Simulation summary

At the DFT-r2SCAN level, Al (Fm-3m) (in tension along [211], other stresses relaxed) shows a spacing of the Al-Al neighbours stretched most by the load at 0% strain in tension of 2.820 angstrom, a spacing of the Al-Al neighbours stretched most by the load at 1% strain in tension of 2.839 angstrom, a spacing of the Al-Al neighbours stretched most by the load at 2.5% strain in tension of 2.868 angstrom, a spacing of the Al-Al neighbours stretched most by the load at 5% strain in tension of 2.918 angstrom, a spacing of the Al-Al neighbours stretched most by the load at 7.5% strain in tension of 2.969 angstrom and a spacing of the Al-Al neighbours stretched most by the load at 10% strain in tension of 3.022 angstrom.